Computed values

## adsorbed PH3 on a bare α-Al2O3 (0001) surface, associative (non-dissociative) adsorption at 0.73 nm⁻²
RPA@PBEsol//r²SCAN+rVV10 results
remark: not checked against measurements
adsorption energy (negative if bound): -0.82 eV

## antiferrodistortive strontium titanium oxide, Ti-site Mg (Mg_Ti), charge -2, atom: Ti with 6 O at 1.84 to 2.04 Å, 3.9 Å from the defect
r²SCAN ΔSCF results
remark: such values missed their lab check, which had only other elements
Ti 2p core-level binding energy shift from the defect-free crystal: -0.19 eV
initial-state contribution to the Ti 2p core-level shift relative to the perfect crystal: -0.30 eV
core-hole screening component of the titanium 2p XPS chemical shift vs. the defect-free crystal: 0.11 eV

## bare W(110), reaction [C5H13O2Si]* + Hf(OtBu)4 → OtBu* + [C5H13O2Si]Hf(OtBu)3* (Hf(OtBu)4 = tetrakis(tert-butoxo)hafnium) at a full inhibitor layer of trimethoxy(propyl)silane (bound by Si(nPr)(OMe)3 → SiC5H13O2* + CH2O* + ½ H2; 2.0 per nm²), 1.48 nm² cell
optB88-vdW//r²SCAN+rVV10 results
remark: not checked against measurements; from a constrained structure, not a true saddle
apparent barrier (transition state vs. separated reactants): 3.89 eV
barrier height measured from the adsorbed state: 5.30 eV

## gas-phase DEA reaction C2F5CN + e⁻ → CF3CFCN + F⁻, parent molecule: pentafluoropropionitrile
PBE0-D3(BJ)//ωB97X-D3(BJ) results
remark: not checked against measurements
thermodynamic threshold (T = 0 K): 1.08 eV